Simulation summary

Y4CuIn [P21/m, #11], Sc on the Y site (12-fold site), 1 out of 16 by r2SCAN => substitution energy 0.16 eV
CsCl-type cobalt monosilicide [Pm-3m, #221], Cu on the Co site, 1 out of 16 by r2SCAN+rVV10 (remark: doubtful: it includes the strain energy of another functional's geometry) => substitution energy 1.95 eV
Sr2Au [I4/mcm], Zn substituting for Au, 1 in 8 by HSE06 (remark: doubtful: it includes the strain energy of another functional's geometry) => substitution energy 1.23 eV
Ca3Hf2TaN6 [C2/m], Zr substituting for Hf, 1 in 6 by r2SCAN+SOC (remark: doubtful: it includes the strain energy of another functional's geometry) => substitution energy 0.16 eV
Ga4NAs3 [Amm2, #38], Zn on the Ga site (next to 2 N), 1 out of 16 by HSE06 => substitution energy 0.13 eV
merenskyite (palladium ditelluride), P on the Te site, 1 out of 18 by SevenNet-0 (machine-learned potential) => substitution energy 0.45 eV
SrZn2 [P6/mmm], Ga substituting for Zn, 1 in 24 by PBEsol => substitution energy -0.46 eV
In5AlP4Sb2 [P1], As substituting for P (site 2 of 4), 1 in 8 by SevenNet-l3i5 (machine-learned potential) => substitution energy -0.05 eV
Nb2AsP [C2], Zr substituting for Nb (site 3 of 5), 1 in 16 by r2SCAN+D3(BJ)-ATM (remark: doubtful) => substitution energy -0.30 eV
Ir4Cu [I4/m, #87], Ag on the Cu site, 1 out of 8 by PBEsol => substitution energy 1.12 eV
A15 Nb3Ir, Sb on the Nb site, 1 out of 24 by PET-MAD-S 1.6 (machine-learned potential) => substitution energy 0.24 eV
TiW2NbSe8 [P-6m2, #187], Sb on the W site, 1 out of 8 by MACE-MPA-0 (machine-learned potential) (remark: doubtful: it includes the strain energy of another functional's geometry) => substitution energy 2.97 eV
IrSn2 [Fm-3m, #225], Sb on the Sn site, 1 out of 16 by r2SCAN+D3(BJ)+SOC => substitution energy 0.08 eV
Ag2GeS3 [Cmc21, #36], Sn on the Ge site, 1 out of 6 by SevenNet-l3i5 (machine-learned potential) => substitution energy -0.03 eV
Mg2TaN3 [C2/m], Sn substituting for Ta, 1 in 6 by r2SCAN => substitution energy 5.97 eV
Ba5Sr2Ca5 [C2/m], K substituting for Sr, 1 in 6 by PBEsol => substitution energy 0.50 eV
Sr2Rh5Ge4 [Fmmm], Al substituting for Ge, 1 in 12 by PET-OMat-S (machine-learned potential) => substitution energy -0.15 eV
Ti2TaB6 [P6/mmm, #191], C on the B site, 1 out of 18 by BEEF-vdW (remark: doubtful: it includes the strain energy of another functional's geometry) => substitution energy 2.07 eV
MgCd3Hg3S7 [P1, #1], Ga on the Hg site (site 1 of 3), 1 out of 6 by HSE06 => substitution energy -0.35 eV
CoAl2 [P4/mmm], Pb substituting for Al, 1 in 16 by LDA (remark: doubtful: it includes the strain energy of another functional's geometry) => substitution energy 1.96 eV
TiCu6GeSe8 [I-4m2, #119], Te on the Se site (next to 3 Cu and 1 Ti), 1 out of 16 by HSE06 (remark: doubtful: it includes the strain energy of another functional's geometry) => substitution energy 0.50 eV
Hf3Ni4As4 [P1, #1], Sn on the As site (site 1 of 4), 1 out of 12 by r2SCAN => substitution energy 1.34 eV
V2Ir3Al [P4/mmm, #123], Cd on the Al site, 1 out of 4 by rev-vdW-DF2 (remark: doubtful: it includes the strain energy of another functional's geometry) => substitution energy 2.86 eV
Ta4C2SbAs [P-6m2, #187], Si on the As site, 1 out of 4 by r2SCAN => substitution energy 0.56 eV
Ba2Cd2Sb3 [C2/m], In substituting for Cd (site 1 of 2), 1 in 8 by PBEsol (remark: doubtful: it relaxed to a cell whose proportions differ from the given one's by over 8%) => substitution energy 0.35 eV
Au5Ag4 [I4/mmm, #139], Cu on the Au site (next to 4 Ag and 8 Au), 1 out of 15 by HSE06 (remark: doubtful: it includes the strain energy of another functional's geometry) => substitution energy 0.07 eV
Sb2Se2Te [R-3m], S substituting for Te, 1 in 7 by HSE06+D3(BJ) (remark: doubtful: it includes the strain energy of another functional's geometry) => substitution energy -0.21 eV
3R-LaCuO2, Li on the Cu site, 1 out of 8 by MACE-MPA-0 (machine-learned potential) => substitution energy -1.74 eV
scheelite-type scandium orthovanadate [I41/a, #88], Pt on the vanadium site, 1 out of 4 by SCAN+rVV10 (remark: doubtful: it includes the strain energy of another functional's geometry) => substitution energy 8.67 eV
hexagonal molybdenum monophosphide, Zn on the Mo site, 1 out of 27 by PET-MAD-S 1.6 (machine-learned potential) => substitution energy 2.39 eV
Rb2LiAlH6 [Fm-3m, #225], Cs on the Rb site, 1 out of 8 by LDA => substitution energy 0.14 eV
Ca5Ga2N4 [P21/c, #14], Sc on the Ca site (site 3 of 3), 1 out of 20 by MACE-MPA-0 (machine-learned potential) => substitution energy -1.00 eV